Simulation summary

formula	space group	system	method	remark	result
YTiPt$_{6}$	#123	neutral platinum vacancy (next to 8 Pt and 4 Ti), 32-atom cell	MS-B86bl	-	DOS within ~0.4 eV of E$_{F}$ 0.486 states/eV per atom
Mo$_{4}$S$_{7}$Te	#8	neutral molybdenum vacancy (site 4 of 4), 24-atom cell	HSE06+D3(BJ)	-	calculated width of the largest electronic gap close to E$_{F}$ 0.384 eV; calculated energy gap between occupied and unoccupied states 0.384 eV
HfSnPt2Se8	P2/m	Fe substituting for Pt (site 2 of 2), 1 in 4	r2SCAN+rVV10	-	energy of substitution 0.61 eV
Ta$_{4}$FeRh	-	(101)-cut slab, about 8 Å thick	HSE	doubtful: this k-mesh is coarse for a metal	E$_{vac}$ − E$_{F}$ 4.36 eV
Ti$_{2}$Al$_{3}$	#83	germanium substituting for aluminum (next to 6 Al and 6 Ti), 1 in 24	r²SCAN	-	DOS within ~0.4 eV of E$_{F}$ 0.549 states/eV per atom
Fe$_{7}$Co$_{5}$Pd$_{2}$	#123	zinc substituting for iron (site 3 of 4), 14.3% Zn	GGA-PBEsol	-	DOS within ~0.4 eV of E$_{F}$ 0.758 states/eV per atom; DOS spin polarization near E$_{F}$ -57.41 %; net spin magnetization integrated over the cell 25.21 μB; maximum spin magnetic moment on a single atom 2.886 μB
TaMo3	P4/nmm	(001) surface, 12.7 Å film	r2SCAN+SOC	-	DOS within ~0.2 eV of E$_{F}$ 1.188 states/eV per atom
(110)-oriented Pd$_{2}$P surface	#225	10.0 Å film	r²SCAN	-	DOS within ~0.2 eV of E$_{F}$ 0.640 states/eV per atom